{"formula": "alpha-cristobalite SiO₂ (101) surface carrying 4.9 × 10¹⁴ single silanols/cm²", "case": "band of the O-H stretch of weakly hydrogen-bonded OH bonded to Si (the higher in wavenumber of 2 such; 3 modes per cell) at the reacting site before the step O-H* + Si(nPr)(OMe)3 → O-Si(nPr)(OMe)2* + MeOH, cell covering 1.6 square nanometres", "xc": "r2SCAN+rVV10", "mean length of the stretching bonds [Å]": 0.964, "Cartesian force constant between the bond's two atoms (along the bond) [eV/Å²]": 48.9, "hydrogen-bond length from H to O [Å]": 2.55}